Hg10TcSiSe4S8 (No. 1) by DFT-HSE06 → theoretical band gap Eg 1.13 eV